DFT results

PET-OMAD-S (machine-learned potential) run on CaMgSi (P63mc) finished: VRH shear modulus G = 38.66 GPa, Young's modulus (Voigt–Reuss–Hill average) = 90.91 GPa, C11 = 110.1 GPa, C12 = 38.02 GPa, C13 = 20.25 GPa, C33 = 64.19 GPa
PET-MAD-S 1.6 (machine-learned potential) run on tetragonal Cu₃HfS₄ (I4̄2m) finished: VRH shear modulus G = 17.30 GPa, Young's modulus (Voigt–Reuss–Hill average) = 48.51 GPa, C11 = 98.26 GPa, C12 = 76.01 GPa, C13 = 74.30 GPa, C33 = 96.36 GPa
PET-OMat-S+D3(BJ) (machine-learned potential) run on SnGe2Si3N8 (R-3m) finished: VRH shear modulus G = 185.5 GPa, Young's modulus (Voigt–Reuss–Hill average) = 441.0 GPa, C11 = 514.3 GPa, C12 = 121.0 GPa, C13 = 80.00 GPa, C33 = 535.7 GPa
DFT (PBEsol) run on rhombohedral CsCP (R3m) finished: VRH shear modulus G = 2.33 GPa, Young's modulus (Voigt–Reuss–Hill average) = 6.36 GPa, maximum phonon frequency at Γ (simulation cell) = 1207 1/cm, ν_VRH = 0.366, longitudinal sound speed in the polycrystalline material = 2.109 km s⁻¹, vt (polycrystal) = 0.968 km s⁻¹
DFT (PBEsol) run on tetragonal RbClF (I4/mmm) finished: VRH shear modulus G = 9.12 GPa, Young's modulus (Voigt–Reuss–Hill average) = 24.00 GPa, C11 = 33.56 GPa, C12 = 15.69 GPa, C13 = 9.98 GPa
PET-OMat-S+D3(BJ) (machine-learned potential) run on IrPS (Pmn21) finished: VRH shear modulus G = 116.7 GPa, Young's modulus (Voigt–Reuss–Hill average) = 291.9 GPa, ν_VRH = 0.251, longitudinal sound speed in the polycrystalline material = 6.190 km s⁻¹, vt (polycrystal) = 3.571 km s⁻¹, θD from the mean sound velocity = 474.1 K
PET-OMat-S (machine-learned potential) run on Ba2Sr2Cu (P4/mmm) finished: VRH shear modulus G = 8.14 GPa, Young's modulus (Voigt–Reuss–Hill average) = 20.28 GPa, C11 = 24.03 GPa, C12 = 8.83 GPa, C13 = 7.41 GPa, C33 = 24.18 GPa
PET-MAD-S 1.6 (machine-learned potential) run on Ag3Si (Pmm2) finished: VRH shear modulus G = 17.08 GPa, Young's modulus (Voigt–Reuss–Hill average) = 48.41 GPa, ν_VRH = 0.417, longitudinal sound speed in the polycrystalline material = 3.700 km s⁻¹, vt (polycrystal) = 1.397 km s⁻¹, θD from the mean sound velocity = 184.7 K
PET-OMat-S (machine-learned potential) run on tetragonal TaZnN₂ (P4/mmm) finished: VRH shear modulus G = 132.3 GPa, Young's modulus (Voigt–Reuss–Hill average) = 341.8 GPa, C11 = 465.1 GPa, C12 = 166.2 GPa, C13 = 175.9 GPa, C33 = 492.9 GPa
MACE-MPA-0+D3(BJ) (machine-learned potential) run on cubic ReBa₂AgO₆ (Fm3̄m) finished: VRH shear modulus G = 25.96 GPa, Young's modulus (Voigt–Reuss–Hill average) = 71.70 GPa, C11 = 143.3 GPa, C12 = 78.72 GPa, C44 = 22.43 GPa, ν_VRH = 0.381
PET-OMAD-S (machine-learned potential) run on CaLaSi2 (Cmcm) finished: VRH shear modulus G = 38.70 GPa, Young's modulus (Voigt–Reuss–Hill average) = 93.87 GPa, ν_VRH = 0.213, longitudinal sound speed in the polycrystalline material = 5.106 km s⁻¹, vt (polycrystal) = 3.084 km s⁻¹, θD from the mean sound velocity = 351.9 K
MACE-MPA-0 (machine-learned potential) run on tetragonal YCaSe₂ (P4/mmm) finished: VRH shear modulus G = 38.85 GPa, Young's modulus (Voigt–Reuss–Hill average) = 96.39 GPa, C11 = 109.1 GPa, C12 = 57.01 GPa, C13 = 20.40 GPa, C33 = 143.2 GPa